Calculated properties

Crystal	Case	Functional	Remark	Result
180° DW on (100) in o-HfO$_{2}$ (Pca21)	at +1% equibiaxial strain across the polar axis, tetragonal pattern retained and polar layers in register	LDA on r2SCAN+rVV10 geometries	not checked against measurements	areal energy density of the domain wall 249.6 mJ/m²; E$_{b}$ for whole-wall migration by one step, oxygen staying within its cation tetrahedron 130.7 mJ/m²
180° domain wall parallel to (10$\bar{1}$0) in LiI (wurtzite, P6_3mc)	zigzag IDB*, -3% biaxial strain in the c-plane	r2SCAN+rVV10	not checked against measurements	areal energy density of the domain wall 36.4 mJ/m²; domain-wall sideways-motion barrier per unit area (entire wall advancing one step) 86.5 mJ/m²; activationless field for motion of the whole domain wall at 0 K 23 MV/cm; polarization change across the domain wall 49.9 μC/cm²